Relaxed structures from a DFT study of Au on B's site in Al7BN8 (Cm)

They can include metastable forms and reference structures, such as a clean host or a free molecule. Learned potentials proposed many of the starting structures, and made any amorphous part.

A periodic cell (Al105AuB14N120), relaxed in r2SCAN:
240
Lattice="9.7746 -9.1373 5.2844 -9.7746 -9.1373 -5.2844 4.8652 -9.1373 -10.5552" pbc="T T T"
N -1.721 -20.208 -13.372
N -1.722 -16.342 -13.373
Al -4.85 -16.687 -13.166
Al 0.034 -13.665 -13.126
N 0.832 -21.364 -12.27
Au -2.166 -18.275 -12.338
N 0.376 -18.274 -12.277
N -4.247 -15.206 -12.269
N 0.831 -15.185 -12.27
Al -2.411 -15.081 -12.256
N 2.974 -21.333 -10.671
N 2.973 -15.216 -10.671
N -1.918 -12.165 -10.669
Al 4.867 -21.328 -10.55
Al -4.91 -15.221 -10.555
N 3.117 -24.367 -10.532
Al 0.107 -21.331 -10.524
N 3.061 -18.275 -10.546
N -1.773 -15.22 -10.524
Al 0.107 -15.218 -10.524
Al 4.866 -15.222 -10.55
Al -0.023 -12.171 -10.549
N 3.117 -12.182 -10.532
Al -0.012 -18.275 -10.405
N -1.828 -18.274 -10.101
N 5.485 -25.907 -9.648
Al 2.475 -22.882 -9.638
N 5.487 -22.824 -9.632
N 0.628 -19.81 -9.608
Al 2.491 -19.786 -9.631
N 5.459 -19.818 -9.635
Al 2.491 -16.764 -9.631
N -4.302 -16.706 -9.614
N 0.628 -16.739 -9.608
N 5.458 -16.732 -9.635
N -4.282 -13.727 -9.641
Al -2.4 -13.714 -9.631
N 0.597 -13.669 -9.63
Al 2.476 -13.667 -9.638
N 5.486 -13.726 -9.631
N 0.602 -10.678 -9.632
Al 2.476 -10.69 -9.649
N 5.485 -10.643 -9.647
Al -2.422 -16.651 -9.521
Al 4.937 -22.835 -7.856
Al -4.824 -13.697 -7.864
Al 0.061 -13.709 -7.851
Al 4.936 -13.715 -7.855
Al -4.822 -10.669 -7.868
Al 4.925 -10.724 -7.88
Al 0.065 -10.646 -7.856
N 3.024 -22.967 -7.798
N 7.895 -22.596 -7.778
N 7.903 -19.893 -7.798
Al 0.054 -19.828 -7.834
Al 4.937 -19.779 -7.848
Al 9.819 -19.798 -7.849
N 3.024 -19.671 -7.793
N 3.024 -16.879 -7.793
Al 4.937 -16.771 -7.848
Al 9.819 -16.752 -7.849
Al 0.054 -16.721 -7.834
N 7.903 -16.656 -7.799
N 7.895 -13.953 -7.778
N -1.851 -13.815 -7.791
Al 9.809 -13.747 -7.841
N 3.023 -13.582 -7.797
N -6.737 -10.785 -7.823
N 3.021 -10.794 -7.804
N -1.851 -10.531 -7.799
N 3.02 -7.481 -7.804
N -1.865 -16.561 -7.705
N 0.65 -21.335 -6.977
Al 2.489 -21.322 -6.976
N 5.684 -21.304 -7.013
B 7.334 -21.288 -7.016
N 10.417 -21.302 -6.98
N 0.796 -18.275 -7.014
B 2.437 -18.275 -6.996
N 5.527 -18.275 -6.984
Al 7.365 -18.275 -6.968
N 10.582 -18.275 -7.004
B 7.334 -15.262 -7.016
N -4.083 -15.22 -7.001
B -2.434 -15.23 -6.958
N 0.65 -15.214 -6.977
Al 2.488 -15.228 -6.976
N 5.684 -15.246 -7.013
N 10.417 -15.247 -6.98
Al 7.363 -12.331 -6.971
B -7.316 -12.214 -7.023
N -4.231 -12.183 -7.011
Al -2.392 -12.178 -6.982
N 0.814 -12.177 -7.01
B 2.438 -12.183 -6.993
N 5.527 -12.206 -6.985
N -4.064 -9.136 -7.03
B -2.429 -9.137 -7.013
N 0.666 -9.137 -6.996
Al 2.505 -9.138 -6.983
N 5.511 -9.137 -7.007
N -6.797 -12.223 -5.5
N 2.965 -18.274 -5.405
N 12.741 -18.274 -5.389
N -1.921 -15.21 -5.362
N 7.856 -15.247 -5.384
N 2.965 -12.179 -5.401
N -1.883 -9.137 -5.42
N 2.965 -6.095 -5.401
N 3.13 -21.323 -5.255
Al 5.007 -21.314 -5.255
Al 4.866 -18.274 -5.272
Al 9.885 -18.274 -5.25
Al -0.021 -15.222 -5.265
N 3.13 -15.226 -5.255
Al 5.007 -15.234 -5.255
Al 9.751 -15.241 -5.265
Al -4.898 -12.183 -5.301
N -1.749 -12.186 -5.257
Al 0.123 -12.185 -5.255
Al 4.865 -12.19 -5.27
N -6.632 -9.137 -5.268
Al -4.748 -9.138 -5.274
Al 0.003 -9.137 -5.285
Al 0.123 -6.089 -5.255
Al 0.114 -18.275 -5.25
N 8.012 -18.274 -5.246
N 8.002 -12.192 -5.24
N 3.114 -9.137 -5.244
Al 4.991 -9.137 -5.188
Al -7.278 -10.696 -4.476
Al -7.278 -7.578 -4.477
N 0.605 -19.825 -4.36
Al 2.486 -19.83 -4.373
N 5.491 -19.768 -4.357
Al 7.37 -19.76 -4.357
Al -2.4 -16.78 -4.356
N 5.491 -16.78 -4.357
Al 7.37 -16.789 -4.357
N 0.605 -16.724 -4.36
Al 2.486 -16.719 -4.373
Al 12.251 -16.722 -4.365
Al -2.409 -13.66 -4.354
N 0.608 -13.727 -4.356
Al 2.485 -13.736 -4.374
N 5.493 -13.684 -4.356
N -4.225 -10.684 -4.41
Al -2.368 -10.681 -4.397
Al 2.478 -10.632 -4.356
N -4.226 -7.59 -4.41
Al -2.369 -7.593 -4.397
Al 2.478 -7.643 -4.356
N 0.608 -4.548 -4.356
Al 2.485 -4.538 -4.374
N 10.376 -16.733 -4.347
N -4.299 -13.672 -4.35
Al 7.375 -13.698 -4.347
N 10.371 -13.742 -4.346
N 5.473 -10.705 -4.33
N 0.593 -10.634 -4.349
N 0.593 -7.64 -4.349
Al 7.352 -10.76 -4.236
Al -4.763 -10.781 -2.655
Al -4.764 -7.494 -2.656
Al 0.073 -16.763 -2.582
Al 9.84 -16.766 -2.571
Al 4.952 -16.741 -2.584
Al 0.065 -13.69 -2.584
Al 4.951 -13.714 -2.579
Al 9.835 -13.703 -2.566
Al 0.043 -10.662 -2.571
Al 4.935 -10.654 -2.551
Al 0.043 -7.613 -2.571
Al 4.935 -7.619 -2.551
Al 0.065 -4.585 -2.583
N -1.845 -16.879 -2.517
N 7.924 -16.88 -2.515
N 3.037 -16.626 -2.539
N 3.031 -13.809 -2.544
N -1.85 -13.58 -2.514
N 7.923 -13.596 -2.506
N -1.899 -10.764 -2.521
N 3.021 -10.529 -2.514
N 3.021 -7.745 -2.514
N -1.9 -7.51 -2.52
N -1.85 -4.695 -2.514
N 3.031 -4.466 -2.543
N 7.909 -10.85 -2.42
N 0.812 -15.22 -1.75
N 0.812 -3.055 -1.75
N 0.663 -18.274 -1.717
Al 2.506 -18.274 -1.723
Al -2.385 -15.235 -1.702
B 2.458 -15.197 -1.738
N 5.543 -15.228 -1.726
Al 7.382 -15.233 -1.698
N 10.588 -15.235 -1.726
B 12.213 -15.229 -1.709
B -2.436 -12.223 -1.697
N 0.642 -12.176 -1.717
Al 2.487 -12.178 -1.704
N 5.692 -12.19 -1.716
B 7.34 -12.181 -1.673
Al -2.463 -9.137 -1.706
N 0.801 -9.138 -1.731
B 2.442 -9.137 -1.711
N 5.536 -9.137 -1.707
Al 7.378 -9.137 -1.685
B -2.436 -6.051 -1.697
N 0.642 -6.099 -1.717
Al 2.486 -6.097 -1.704
Al -2.385 -3.039 -1.702
N 2.978 -15.189 -0.216
N 7.854 -12.201 -0.078
N 2.97 -9.137 -0.121
Al 0.126 -15.221 0.008
Al 4.876 -15.229 -0.017
N 8.026 -15.226 0.028
N 3.121 -12.174 0.024
Al 5 -12.184 0.033
Al 9.754 -12.19 0.02
Al 0.097 -9.138 0.017
Al 4.873 -9.137 0.012
N 8.012 -9.137 0.044
N 3.121 -6.1 0.024
Al 5 -6.091 0.033
Al 0.126 -3.054 0.008
Al 0.001 0 -0.001
Al 7.366 -13.751 0.93
Al 2.502 -13.672 0.914
N 5.476 -13.74 0.935
Al 2.483 -10.684 0.915
N 5.492 -10.635 0.93
Al 7.375 -10.631 0.928
Al 2.482 -7.59 0.915
N 5.493 -7.639 0.929
Al 2.501 -4.603 0.913
Al 9.848 -10.649 2.703
N 7.93 -10.532 2.768
B 7.347 -9.137 3.565

A periodic cell (Al105AuB14N120, charge +2, atomic moments summing to 1.5 μB), relaxed in r2SCAN with forces of up to 0.14 eV/Å left:
240
Lattice="9.7746 -9.1373 5.2844 -9.7746 -9.1373 -5.2844 4.8652 -9.1373 -10.5552" pbc="T T T"
N -1.722 -20.12 -13.32
N -1.723 -16.429 -13.32
Al -4.879 -16.673 -13.174
Al 0.054 -22.893 -13.132
Al 0.054 -13.656 -13.133
N 0.828 -21.372 -12.266
Au -2.185 -18.274 -12.335
N 0.419 -18.274 -12.277
N -4.248 -15.212 -12.269
N 0.828 -15.177 -12.267
Al -2.422 -15.069 -12.239
N 2.969 -21.336 -10.671
N 2.969 -15.214 -10.67
N -1.923 -12.172 -10.676
Al -4.921 -15.22 -10.55
Al -0.024 -12.17 -10.551
N 3.115 -24.37 -10.529
Al 0.116 -21.339 -10.518
Al 4.865 -21.327 -10.549
N 3.064 -18.275 -10.54
N -1.77 -15.227 -10.526
Al 0.116 -15.21 -10.518
Al 4.865 -15.223 -10.549
N 3.115 -12.179 -10.528
Al 0.055 -18.274 -10.419
N -1.816 -18.275 -10.196
Al 2.465 -10.687 -9.654
N 5.488 -25.908 -9.64
Al 2.472 -22.886 -9.635
N 5.484 -22.823 -9.628
N 0.628 -19.81 -9.606
Al 2.502 -19.789 -9.624
N 5.458 -19.82 -9.631
Al 2.502 -16.761 -9.624
N -4.298 -16.714 -9.619
N 0.628 -16.739 -9.606
N 5.458 -16.73 -9.63
N -4.281 -13.732 -9.64
Al -2.402 -13.713 -9.628
N 0.592 -13.665 -9.627
Al 2.473 -13.663 -9.634
N 5.484 -13.727 -9.628
N 0.594 -10.679 -9.631
N 5.488 -10.641 -9.64
Al -2.432 -16.633 -9.516
Al 4.931 -22.832 -7.855
Al -4.827 -13.697 -7.863
Al 4.931 -13.718 -7.855
Al -4.822 -10.673 -7.869
Al 4.895 -10.74 -7.889
Al 0.058 -10.646 -7.856
N 3.021 -22.969 -7.793
N 7.913 -22.63 -7.799
N 7.902 -19.908 -7.794
Al 0.069 -19.823 -7.824
Al 4.939 -19.78 -7.845
Al 9.823 -19.798 -7.849
N 3.027 -19.673 -7.788
N 3.027 -16.876 -7.788
Al 4.939 -16.77 -7.845
Al 9.823 -16.752 -7.849
Al 0.07 -16.727 -7.824
N 7.902 -16.641 -7.794
N 7.913 -13.919 -7.799
N -1.855 -13.828 -7.79
Al 0.06 -13.712 -7.847
N 3.021 -13.58 -7.792
N -6.74 -10.789 -7.811
N 3.009 -10.791 -7.803
N -1.857 -10.532 -7.801
N 3.009 -7.483 -7.803
N -1.85 -16.595 -7.725
N 0.651 -21.334 -6.976
Al 2.488 -21.322 -6.97
N 5.691 -21.309 -7.006
B 7.32 -21.277 -6.991
N 10.418 -21.3 -6.978
N 0.806 -18.275 -7.009
B 2.442 -18.275 -6.987
N 5.529 -18.275 -6.984
Al 7.364 -18.275 -6.965
N 10.58 -18.275 -7.004
B 7.32 -15.272 -6.991
N -4.077 -15.224 -7.005
B -2.443 -15.214 -6.959
N 0.651 -15.215 -6.976
Al 2.488 -15.228 -6.97
N 5.691 -15.24 -7.006
N 10.418 -15.25 -6.978
Al 7.353 -12.343 -6.955
B -7.324 -12.204 -7.032
N -4.231 -12.185 -7.012
Al -2.393 -12.18 -6.984
N 0.811 -12.179 -7.01
B 2.429 -12.191 -6.988
N 5.527 -12.2 -6.984
N -4.071 -9.137 -7.032
B -2.438 -9.137 -7.016
N 0.654 -9.137 -6.996
Al 2.487 -9.137 -6.984
N 5.501 -9.137 -7.002
N -6.785 -12.227 -5.465
N 2.967 -18.274 -5.399
N 12.737 -18.274 -5.387
N -1.919 -15.218 -5.378
N 7.851 -15.24 -5.392
N 2.96 -12.179 -5.397
N -1.899 -9.137 -5.418
N 2.96 -6.094 -5.397
N 3.129 -21.323 -5.25
Al 4.866 -18.274 -5.271
Al 9.882 -18.274 -5.251
Al 14.63 -18.275 -5.274
Al -0.018 -15.226 -5.264
Al 9.75 -15.242 -5.266
Al -4.885 -12.198 -5.304
N -1.752 -12.19 -5.26
Al 0.12 -12.189 -5.256
Al 4.854 -12.192 -5.266
N -6.632 -9.137 -5.256
Al -4.742 -9.138 -5.28
Al -0.008 -9.137 -5.285
Al 0.119 -6.086 -5.256
Al 5.002 -21.315 -5.248
Al 0.118 -18.275 -5.245
N 8.01 -18.274 -5.247
N 3.129 -15.226 -5.25
Al 5.002 -15.233 -5.248
N 8.005 -12.185 -5.242
N 3.098 -9.136 -5.244
Al 4.955 -9.137 -5.17
Al -7.29 -10.695 -4.498
Al -7.29 -7.579 -4.498
N 0.606 -19.824 -4.356
Al 2.485 -19.83 -4.37
N 5.489 -19.77 -4.356
Al 7.366 -19.759 -4.357
Al -2.4 -16.783 -4.356
N 5.489 -16.779 -4.356
Al 7.367 -16.79 -4.357
N 0.606 -16.725 -4.355
Al 2.485 -16.719 -4.369
Al 12.239 -16.724 -4.369
N -4.285 -13.679 -4.353
Al -2.399 -13.667 -4.357
N 0.604 -13.729 -4.354
Al 2.48 -13.739 -4.369
N 5.493 -13.68 -4.355
N -4.235 -10.69 -4.408
Al -2.364 -10.687 -4.401
N 0.582 -10.635 -4.35
Al 2.463 -10.636 -4.354
N -4.236 -7.585 -4.409
Al -2.365 -7.587 -4.4
Al 2.463 -7.637 -4.354
N 0.603 -4.545 -4.353
Al 2.479 -4.535 -4.368
N 10.368 -16.733 -4.347
Al 7.372 -13.698 -4.344
N 10.366 -13.746 -4.342
N 5.476 -10.698 -4.334
N 0.582 -7.64 -4.35
Al 7.342 -10.779 -4.231
Al 0.071 -16.765 -2.58
Al 9.833 -16.766 -2.571
Al 4.952 -16.738 -2.584
Al 0.067 -13.693 -2.581
Al 4.948 -13.713 -2.578
Al 9.834 -13.7 -2.562
Al -4.7 -10.773 -2.643
Al 0.047 -10.666 -2.571
Al 0.047 -7.608 -2.571
Al -4.701 -7.501 -2.643
Al 0.067 -4.581 -2.58
N -1.845 -16.88 -2.516
N 7.918 -16.879 -2.516
N 3.035 -16.622 -2.527
N 3.028 -13.819 -2.533
N -1.849 -13.582 -2.511
N 7.918 -13.584 -2.506
N -1.904 -10.772 -2.518
Al 4.928 -10.653 -2.548
N 3.017 -10.531 -2.517
N 3.017 -7.743 -2.517
Al 4.929 -7.62 -2.548
N -1.904 -7.503 -2.518
N -1.848 -4.692 -2.511
N 3.029 -4.454 -2.533
N 7.924 -10.816 -2.44
N 0.664 -18.274 -1.71
Al 2.504 -18.274 -1.723
Al -2.384 -15.239 -1.701
N 0.818 -15.225 -1.742
B 2.451 -15.207 -1.748
N 5.544 -15.225 -1.728
Al 7.381 -15.231 -1.7
N 10.585 -15.233 -1.726
B 12.204 -15.22 -1.704
B -2.426 -12.228 -1.696
N 0.64 -12.178 -1.715
Al 2.484 -12.178 -1.704
N 5.697 -12.187 -1.721
B 7.331 -12.198 -1.674
Al -2.423 -9.137 -1.703
N 0.796 -9.137 -1.73
B 2.438 -9.137 -1.711
N 5.534 -9.137 -1.707
Al 7.376 -9.137 -1.668
N 0.641 -6.097 -1.715
Al 2.484 -6.095 -1.704
B -2.426 -6.046 -1.696
Al -2.383 -3.035 -1.701
N 0.818 -3.049 -1.743
N 2.99 -15.184 -0.181
N 7.855 -12.194 -0.093
N 2.965 -9.137 -0.12
Al 0.119 -15.217 0.01
Al 4.889 -15.214 -0.02
N 8.022 -15.222 0.024
N 3.125 -12.169 0.019
Al 5.003 -12.178 0.032
Al 9.757 -12.186 0.02
Al 0.104 -9.138 0.023
Al 4.87 -9.137 0.013
N 8.016 -9.137 0.048
N 3.126 -6.106 0.02
Al 5.004 -6.096 0.032
Al 0.12 -3.057 0.009
Al 2.498 -13.656 0.905
N 5.489 -13.733 0.931
Al 7.375 -13.745 0.928
Al 2.481 -10.684 0.914
N 5.493 -10.633 0.93
Al 7.375 -10.629 0.929
Al 2.481 -7.59 0.914
N 5.493 -7.641 0.93
Al 2.498 -4.618 0.905
Al 9.846 -10.647 2.704
N 7.93 -10.531 2.768
B 7.344 -9.137 3.562

A periodic cell (Al105AuB14N120, charge -1, atomic moments summing to 0.8 μB), relaxed in r2SCAN:
240
Lattice="9.7746 -9.1373 5.2844 -9.7746 -9.1373 -5.2844 4.8652 -9.1373 -10.5552" pbc="T T T"
N -1.685 -20.201 -13.365
N -1.685 -16.347 -13.367
Al -4.896 -16.687 -13.163
Al 0.037 -22.862 -13.123
Al 0.037 -13.688 -13.123
Au -2.324 -18.272 -12.379
N 0.85 -21.352 -12.272
N 0.549 -18.275 -12.272
N -4.249 -15.213 -12.274
N 0.85 -15.197 -12.272
Al -2.406 -15.109 -12.261
N 2.988 -21.329 -10.669
N 2.988 -15.221 -10.669
N -1.921 -12.171 -10.667
Al -4.91 -15.23 -10.56
Al -0.026 -12.181 -10.553
N 3.118 -24.362 -10.535
Al 0.114 -21.321 -10.53
Al 4.877 -21.326 -10.547
Al 0.001 -18.275 -10.463
N 3.104 -18.275 -10.537
N -1.768 -15.223 -10.525
Al 0.114 -15.229 -10.53
Al 4.877 -15.223 -10.547
N 3.118 -12.187 -10.535
Al 4.866 -9.137 -10.543
N -1.8 -18.275 -10.131
Al 2.464 -10.699 -9.652
N 5.481 -25.903 -9.64
Al 2.48 -22.873 -9.641
N 5.493 -22.823 -9.629
N 0.641 -19.804 -9.617
Al 2.5 -19.778 -9.637
N 5.477 -19.82 -9.63
Al 2.5 -16.771 -9.637
N -4.303 -16.716 -9.621
N 0.641 -16.746 -9.616
N 5.477 -16.73 -9.63
N -4.282 -13.732 -9.641
Al -2.4 -13.725 -9.634
N 0.599 -13.676 -9.633
Al 2.48 -13.676 -9.641
N 5.493 -13.727 -9.629
N 0.591 -10.683 -9.64
N 5.481 -10.647 -9.64
Al -2.416 -16.675 -9.546
Al 4.938 -22.84 -7.854
Al 0.055 -19.822 -7.851
Al 0.055 -16.729 -7.851
Al -4.819 -13.695 -7.862
Al 0.058 -13.718 -7.854
Al 4.937 -13.711 -7.854
Al -4.819 -10.669 -7.863
Al 4.879 -10.725 -7.879
Al 0.073 -10.647 -7.855
N 3.022 -22.958 -7.801
N 7.896 -22.604 -7.77
N 7.909 -19.895 -7.795
Al 4.941 -19.781 -7.848
Al 9.824 -19.803 -7.847
N 3.029 -19.669 -7.793
N 3.029 -16.881 -7.792
Al 4.941 -16.77 -7.848
N 7.909 -16.655 -7.795
Al 9.823 -16.747 -7.847
N 7.896 -13.945 -7.77
N -1.854 -13.82 -7.792
N 3.021 -13.592 -7.801
N -6.735 -10.782 -7.821
N 2.979 -10.827 -7.809
N -1.847 -10.532 -7.798
N 2.979 -7.447 -7.809
N -1.866 -16.563 -7.717
N 0.649 -21.327 -6.98
Al 2.488 -21.318 -6.978
N 5.685 -21.306 -7.011
B 7.335 -21.299 -7.013
N 10.417 -21.313 -6.984
N 0.8 -18.275 -7.016
B 2.441 -18.275 -7
N 5.53 -18.275 -6.984
Al 7.368 -18.275 -6.969
N 10.582 -18.275 -7.004
B 7.335 -15.251 -7.013
N -4.08 -15.222 -7.001
B -2.432 -15.235 -6.966
N 0.648 -15.224 -6.98
Al 2.487 -15.233 -6.979
N 5.685 -15.244 -7.011
N 10.418 -15.237 -6.984
Al 7.368 -12.303 -6.976
B -7.311 -12.208 -7.014
N -4.229 -12.182 -7.004
Al -2.389 -12.179 -6.98
N 0.801 -12.189 -7.01
B 2.425 -12.181 -7.006
N 5.525 -12.2 -6.99
N -4.059 -9.137 -7.026
B -2.423 -9.137 -7.006
N 0.675 -9.137 -6.998
Al 2.529 -9.137 -6.979
N 5.268 -9.137 -7.017
N -6.794 -12.213 -5.494
N 2.967 -18.275 -5.403
N 12.737 -18.275 -5.383
N -1.919 -15.213 -5.363
N 7.853 -15.242 -5.383
N 2.963 -12.18 -5.4
N -1.87 -9.137 -5.419
N 2.963 -6.095 -5.4
N 3.129 -21.32 -5.256
Al 5.008 -21.318 -5.254
Al 0.117 -18.275 -5.254
Al 4.869 -18.275 -5.27
Al 9.879 -18.275 -5.251
Al -0.018 -15.225 -5.267
N 3.129 -15.23 -5.256
Al 5.007 -15.231 -5.254
Al 9.748 -15.232 -5.269
Al -4.893 -12.171 -5.287
N -1.746 -12.19 -5.256
Al 0.122 -12.19 -5.254
Al 4.864 -12.183 -5.275
N -6.626 -9.137 -5.265
Al -4.738 -9.138 -5.264
Al 0.019 -9.137 -5.284
Al 0.122 -6.084 -5.254
N 8.006 -18.275 -5.246
N 8.006 -12.189 -5.241
N 3.071 -9.137 -5.216
Al 4.944 -9.137 -5.2
N 0.605 -19.823 -4.358
Al 2.488 -19.829 -4.369
N 5.492 -19.771 -4.355
Al 7.373 -19.764 -4.355
Al -2.396 -16.781 -4.357
N 5.492 -16.779 -4.355
Al 7.373 -16.786 -4.354
N 0.605 -16.727 -4.358
Al 2.488 -16.721 -4.369
N 10.365 -16.729 -4.355
Al 12.239 -16.713 -4.368
Al -2.406 -13.659 -4.352
N 0.613 -13.732 -4.355
Al 2.49 -13.736 -4.375
N 5.492 -13.681 -4.356
Al 7.374 -13.688 -4.35
Al -7.273 -10.686 -4.444
N -4.207 -10.68 -4.402
Al -2.352 -10.681 -4.387
Al -7.273 -7.588 -4.446
N -4.207 -7.596 -4.402
Al -2.352 -7.593 -4.387
N 0.613 -4.543 -4.354
Al 2.49 -4.539 -4.375
N -4.294 -13.67 -4.348
N 10.373 -13.736 -4.349
N 5.471 -10.696 -4.337
Al 7.358 -10.737 -4.262
N 0.592 -10.643 -4.346
Al 2.47 -10.637 -4.349
N 0.592 -7.632 -4.346
Al 2.47 -7.637 -4.349
Al 0.075 -16.764 -2.577
Al 9.847 -16.765 -2.57
Al 4.955 -16.742 -2.579
Al 0.074 -13.692 -2.581
Al 4.955 -13.716 -2.577
Al 9.832 -13.695 -2.57
Al -4.745 -10.733 -2.631
Al 0.058 -10.669 -2.568
Al 4.943 -10.654 -2.558
Al 0.058 -7.606 -2.568
Al 4.943 -7.62 -2.558
Al -4.745 -7.542 -2.632
Al 0.073 -4.583 -2.581
N -1.844 -16.879 -2.515
N 7.928 -16.879 -2.513
N 3.039 -16.63 -2.536
N 3.037 -13.813 -2.543
N -1.838 -13.582 -2.517
N 7.92 -13.592 -2.508
N -1.86 -10.774 -2.518
N 3.028 -10.533 -2.508
N 3.028 -7.741 -2.508
N -1.86 -7.501 -2.518
N -1.838 -4.693 -2.517
N 3.037 -4.461 -2.543
N 7.909 -10.849 -2.432
N 0.662 -18.275 -1.708
Al 2.507 -18.275 -1.711
Al -2.382 -15.229 -1.704
N 0.817 -15.223 -1.747
B 2.464 -15.204 -1.729
N 5.546 -15.229 -1.72
Al 7.386 -15.232 -1.695
N 10.575 -15.223 -1.725
B 12.199 -15.23 -1.722
B -2.421 -12.209 -1.7
N 0.657 -12.181 -1.712
Al 2.498 -12.183 -1.7
N 5.695 -12.189 -1.717
B 7.342 -12.177 -1.682
Al -2.425 -9.137 -1.7
N 0.817 -9.137 -1.73
B 2.449 -9.137 -1.71
N 5.541 -9.137 -1.708
Al 7.384 -9.137 -1.695
B -2.421 -6.066 -1.7
N 0.657 -6.093 -1.712
Al 2.498 -6.091 -1.7
N 0.817 -3.052 -1.747
Al -2.382 -3.046 -1.704
N 2.981 -15.199 -0.21
N 7.856 -12.199 -0.078
N 2.98 -9.137 -0.116
Al 0.13 -15.221 0.013
Al 4.882 -15.242 -0.002
N 8.028 -15.222 0.028
N 3.13 -12.181 0.029
Al 5.006 -12.189 0.035
Al 9.756 -12.188 0.018
Al 0.121 -9.138 0.022
Al 4.881 -9.138 0.01
N 8.014 -9.137 0.039
N 3.13 -6.094 0.029
Al 5.006 -6.087 0.035
Al 0.13 -3.054 0.013
Al 7.368 -13.752 0.932
Al 2.51 -13.682 0.92
N 5.48 -13.743 0.937
Al 2.495 -10.688 0.919
N 5.496 -10.637 0.93
Al 7.379 -10.631 0.927
Al 2.495 -7.587 0.919
N 5.496 -7.638 0.93
Al 2.509 -4.593 0.92
Al 9.849 -10.648 2.708
N 7.93 -10.533 2.77
B 7.347 -9.137 3.571
